Simulation summary

PET-MAD-S 1.6 (machine-learned potential) gives Mg2Zn5O7 in R3m a lowest Γ-point phonon frequency excluding acoustic modes (imaginary reported as negative) of 46.60 cm-1, an orientation-averaged phonon thermal conductivity at room temperature of 32.37 W/m-K, a κL perpendicular to c at room temperature of 36.11 W/m-K, a lattice contribution to the c-axis thermal conductivity at room temperature of 24.91 W/m-K and an isotopically pure lattice thermal conductivity κ_pure at room temperature, averaged over x, y and z of 35.33 W/m-K. HSE06 gives Ga2S2Se in Cc (-1% biaxial strain in the (001) plane) a lowest Γ-point phonon frequency excluding acoustic modes (imaginary reported as negative) of 64.90 cm-1. r2SCAN predicts that BaSrPt2Ge6 in Amm2 (-0.5% uniaxial strain along [001]) has a lowest Γ-point phonon frequency excluding acoustic modes (imaginary reported as negative) of 82.31 cm-1. EAM (force field) predicts that Ti3MoCuNi in I4/mmm has a lowest Γ-point phonon frequency excluding acoustic modes (imaginary reported as negative) of 80.76 cm-1.